Simulation summary

r²SCAN with semicore states run on low-density amorphous structure of InGaZnO₄ at 5.24 grams per cubic centimetre, In atom (bonded to 5 O at 2.05 to 2.22 Å), pristine structure from quench run 1 (remark: such values missed their lab check, which had only other elements; a learned potential made the glass) finished: ¹¹⁵In NMR quadrupolar coupling parameter C_Q = -189 MHz